First-principles data

- m-zirconia, complex of a titanium-for-zirconium substitution and an oxygen-site vacancy, charge +1, spin 1/2, on the O site with 3 Zr at a mean 2.09 Å, about C1 symmetry, nucleus: Zr with 7 O at 2.07 to 2.31 Å, 3.34 Å from the atom with the most spin: r2SCAN on HSE06 geometries (remark: hardly checked against measurements for such a metal; the isotropic part lacks core polarization; in a test radical the isotropic part was over 25% off the all-electron value) ⁹¹Zr dipolar hyperfine term T (A∥ = a_iso + 2T) -0.41 MHz